Computed values

## Pca2₁ HfO2 with Sc on 12.5% and Nb on 12.5% of the cation sites, no applied stress, one quasirandom Hf24Sc4Nb4O64 supercell, single-domain homogeneous reversal by way of the T phase (P4_2/nmc)
LDA results
remark: the same calculation in r2SCAN+rVV10 missed its lab check; real films switch at far lower fields
intrinsic coercive field from the path's steepest slope (forward): 16.2 MV/cm
intrinsic coercive field from the path's steepest slope (backward): 17.6 MV/cm

## Pca2₁ HfO2, (001) thin film, +2% biaxial misfit strain, collective polarization reversal with the roles of the polar and spacer layers interchanged
r2SCAN+rVV10 results
remark: this method missed its lab check; the path passes a structure below both polar states; real films switch at far lower fields
intrinsic coercive field from the path's steepest slope (forward): 38.8 MV/cm
intrinsic coercive field from the path's steepest slope (backward): 23.4 MV/cm

## polar orthorhombic (Pca21) Hf0.5Zr0.5O2 with Sm on 6.25% of the cation sites and compensating vacancies on 1.56% of the O sites, zero pressure, single Hf15Zr15Sm2O63 SQS realization, uniform (no nucleation or domain walls) switching via Pbcm with through-plane O displacement past the cations
r2SCAN+rVV10 results
remark: this method missed its lab check; real films switch at far lower fields
intrinsic coercive field from the path's steepest slope (forward): 16.9 MV/cm
intrinsic coercive field from the path's steepest slope (backward): 16.0 MV/cm

## wz-Al0.83Sc0.17N with a cation-site Lu concentration of 12.5%, fully relaxed, one Al34Sc8Lu6N48 SQS, uniform switching through the layered hexagonal (P6_3/mmc) structure
r2SCAN+rVV10 results
remark: this method missed its lab check; real films switch at far lower fields
intrinsic coercive field from the path's steepest slope (forward): 16.6 MV/cm
intrinsic coercive field from the path's steepest slope (backward): 17.7 MV/cm

## polar orthorhombic (Pca21) Hf0.5Zr0.5O2 with Fe on 18.8% of the cation sites and compensating vacancies on 4.69% of the O sites, no applied stress, Hf13Zr13Fe6O61 quasirandom supercell (one configuration), homogeneous reversal via polar-spacer layer interchange
r2SCAN results
remark: the same calculation in r2SCAN+rVV10 missed its lab check; an electronic state is unsure; real films switch at far lower fields
intrinsic coercive field from the path's steepest slope (forward): 12.9 MV/cm
intrinsic coercive field from the path's steepest slope (backward): 5.2 MV/cm

## polar orthorhombic (Pca21) Hf0.5Zr0.5O2 with Al on 6.25% of the cation sites and compensating vacancies on 1.56% of the O sites, stress-free, one quasi-random Hf15Zr15Al2O63 cell, uniform polarization reversal through the tetragonal structure
r2SCAN results
remark: the same calculation in r2SCAN+rVV10 missed its lab check; the tetragonal structure is distorted; real films switch at far lower fields
intrinsic coercive field from the path's steepest slope (forward): 9.1 MV/cm
intrinsic coercive field from the path's steepest slope (backward): 5.1 MV/cm

## polar orthorhombic (Pca21) Hf0.5Zr0.5O2 with Mg on 3.12% of the cation sites and compensating vacancies on 1.56% of the O sites, (001) film at -2% biaxial strain, one quasi-random Zr16Hf15MgO63 cell, uniform polarization reversal with the polar and spacer layers swapping roles
r2SCAN+rVV10 results
remark: this method missed its lab check; real films switch at far lower fields
intrinsic coercive field from the path's steepest slope (forward): 11.8 MV/cm
intrinsic coercive field from the path's steepest slope (backward): 10.4 MV/cm

## Al,Y-codoped polar orthorhombic (Pca2_1) ZrO2 with Al on 3.12% and Y on 3.12% of the cation sites and compensating vacancies on 1.56% of the O sites, no applied stress, one quasirandom Zr30AlYO63 supercell, single-domain homogeneous reversal by way of the T phase (P4_2/nmc)
r2SCAN+rVV10 results
remark: this method missed its lab check; real films switch at far lower fields
intrinsic coercive field from the path's steepest slope (forward): 7.8 MV/cm
intrinsic coercive field from the path's steepest slope (backward): 7.1 MV/cm

## Pca2₁ ZrO2 with Gd on 3.12% and Ta on 3.12% of the cation sites, no applied stress, one quasirandom Zr30GdTaO64 supercell, single-domain homogeneous reversal by way of the T phase (P4_2/nmc)
LDA results
remark: the same calculation in r2SCAN+rVV10 missed its lab check; real films switch at far lower fields
intrinsic coercive field from the path's steepest slope (forward): 10.4 MV/cm
intrinsic coercive field from the path's steepest slope (backward): 10.6 MV/cm

## Y,Ge-codoped polar orthorhombic (Pca2_1) ZrO2 with Y on 6.25% and Ge on 3.12% of the cation sites and compensating vacancies on 1.56% of the O sites, no applied stress, Zr29Y2GeO63 quasirandom supercell (one configuration), homogeneous reversal via polar-spacer layer interchange
LDA results
remark: the same calculation in r2SCAN+rVV10 missed its lab check; real films switch at far lower fields
intrinsic coercive field from the path's steepest slope (forward): 12.3 MV/cm
intrinsic coercive field from the path's steepest slope (backward): 8.8 MV/cm

## polar orthorhombic (Pca21) ZrO2 with Ti on 6.25% of the cation sites, (001) film at +2% biaxial strain, one quasi-random Zr30Ti2O64 cell, uniform polarization reversal with the polar and spacer layers swapping roles
r2SCAN results
remark: the same calculation in r2SCAN+rVV10 missed its lab check; probably an upper bound; real films switch at far lower fields
intrinsic coercive field from the path's steepest slope (forward): 30.7 MV/cm
intrinsic coercive field from the path's steepest slope (backward): 23.4 MV/cm

## wurtzite AlN with 12.5% Ca and 12.5% Hf on the cation sublattice, fully relaxed, one Al36Ca6Hf6N48 SQS, uniform switching through the layered hexagonal (P6_3/mmc) structure
r2SCAN+rVV10 results
remark: this method missed its lab check; real films switch at far lower fields
intrinsic coercive field from the path's steepest slope (forward): 20.9 MV/cm
intrinsic coercive field from the path's steepest slope (backward): 19.2 MV/cm

## polar orthorhombic (Pca21) ZrO2 with Cr on 12.5% of the cation sites and compensating vacancies on 3.12% of the O sites, no applied stress, Zr28Cr4O62 quasirandom supercell (one configuration), homogeneous reversal via polar-spacer layer interchange
r2SCAN results
remark: the same calculation in r2SCAN+rVV10 missed its lab check; real films switch at far lower fields
intrinsic coercive field from the path's steepest slope (forward): 12.0 MV/cm
intrinsic coercive field from the path's steepest slope (backward): 16.4 MV/cm

## polar orthorhombic (Pca21) ZrO2 with Ta on 3.12% of the cation sites and N on 1.56% of the anion sites, no applied stress, Zr31TaO63N quasirandom supercell (one configuration), homogeneous reversal via polar-spacer layer interchange
r2SCAN+rVV10 results
remark: this method missed its lab check; another path to the same state is lower; real films switch at far lower fields
intrinsic coercive field from the path's steepest slope (forward): 15.6 MV/cm
intrinsic coercive field from the path's steepest slope (backward): 14.8 MV/cm

## polar orthorhombic (Pca21) HfO2 with Ti on 6.25% of the cation sites, stress-free, one quasi-random Hf30Ti2O64 cell, uniform polarization reversal with oxygen crossing the cation planes, through Pbcm
r2SCAN+rVV10 results
remark: this method missed its lab check; real films switch at far lower fields
intrinsic coercive field from the path's steepest slope (forward): 16.7 MV/cm
intrinsic coercive field from the path's steepest slope (backward): 16.7 MV/cm

## polar orthorhombic (Pca21) Hf0.5Zr0.5O2 with Ge on 6.25% of the cation sites, (111) film at 0% biaxial strain, one quasi-random Hf15Zr15Ge2O64 cell, uniform polarization reversal with the polar and spacer layers swapping roles
r2SCAN results
remark: the same calculation in r2SCAN+rVV10 missed its lab check; another path to the same state is lower; real films switch at far lower fields
intrinsic coercive field from the path's steepest slope (forward): 7.0 MV/cm
intrinsic coercive field from the path's steepest slope (backward): 7.7 MV/cm

## polar orthorhombic (Pca21) HfO2 with Ba on 3.12% of the cation sites and compensating vacancies on 1.56% of the O sites, (001)-oriented film at -1% epitaxial strain, biaxial, one Hf31BaO63 special quasirandom structure, uniform switching through the t-phase
PBEsol results
remark: the same calculation in r2SCAN+rVV10 missed its lab check; real films switch at far lower fields
intrinsic coercive field from the path's steepest slope (forward): 16.8 MV/cm
intrinsic coercive field from the path's steepest slope (backward): 9.1 MV/cm

## polar orthorhombic (Pca21) ZrO2 with Sc on 12.5% of the cation sites and F on 6.25% of the anion sites, stress-free, one quasi-random Zr28Sc4O60F4 cell, uniform polarization reversal through the tetragonal structure
LDA results
remark: the same calculation in r2SCAN+rVV10 missed its lab check; real films switch at far lower fields
intrinsic coercive field from the path's steepest slope (forward): 12.2 MV/cm
intrinsic coercive field from the path's steepest slope (backward): 11.3 MV/cm

## wurtzite AlN with Lu on 25% of the cation sites, stress-free, one quasi-random Al36Lu12N48 cell, uniform polarization reversal through the layered hexagonal structure
r2SCAN results
remark: the same calculation in r2SCAN+rVV10 missed its lab check; real films switch at far lower fields
intrinsic coercive field from the path's steepest slope (forward): 24.6 MV/cm
intrinsic coercive field from the path's steepest slope (backward): 23.0 MV/cm

## La,Ga-codoped polar orthorhombic (Pca2_1) Hf0.5Zr0.5O2 with La on 3.12% and Ga on 3.12% of the cation sites and compensating vacancies on 1.56% of the O sites, no applied stress, Hf15Zr15LaGaO63 quasirandom supercell (one configuration), homogeneous reversal via polar-spacer layer interchange
r2SCAN results
remark: the same calculation in r2SCAN+rVV10 missed its lab check; another path to the same state is lower; real films switch at far lower fields
intrinsic coercive field from the path's steepest slope (forward): 9.7 MV/cm
intrinsic coercive field from the path's steepest slope (backward): 10.3 MV/cm

## wz-Al0.75Sc0.25N with a cation-site La concentration of 8.33%, (0001) film, 0% biaxial strain, Al32Sc12La4N48 SQS cell, homogeneous polarization switching via the h-BN-like structure
r2SCAN+rVV10 results
remark: this method missed its lab check; real films switch at far lower fields
intrinsic coercive field from the path's steepest slope (forward): 29.2 MV/cm
intrinsic coercive field from the path's steepest slope (backward): 28.1 MV/cm

## polar o-ZrO2 with 6.25% of the cations replaced by Ce, (001)-oriented film at -2% epitaxial strain, biaxial, one Zr30Ce2O64 special quasirandom structure, uniform switching through the t-phase
LDA results
remark: the same calculation in r2SCAN+rVV10 missed its lab check; real films switch at far lower fields
intrinsic coercive field from the path's steepest slope (forward): 10.0 MV/cm
intrinsic coercive field from the path's steepest slope (backward): 9.9 MV/cm

## wz-Al0.67Sc0.33N with a cation-site Ga concentration of 8.33%, (0001) film, +1% biaxial strain, Al28Sc16Ga4N48 SQS cell, homogeneous polarization switching via the h-BN-like structure
LDA results
remark: the same calculation in r2SCAN+rVV10 missed its lab check; real films switch at far lower fields
intrinsic coercive field from the path's steepest slope (forward): 15.4 MV/cm
intrinsic coercive field from the path's steepest slope (backward): 15.4 MV/cm

## polar o-Hf0.5Zr0.5O2 with 12.5% of the cations replaced by Ce, zero pressure, single Hf14Zr14Ce4O64 SQS realization, uniform (no nucleation or domain walls) switching via Pbcm with through-plane O displacement past the cations
r2SCAN results
remark: the same calculation in r2SCAN+rVV10 missed its lab check; real films switch at far lower fields
intrinsic coercive field from the path's steepest slope (forward): 15.1 MV/cm
intrinsic coercive field from the path's steepest slope (backward): 15.2 MV/cm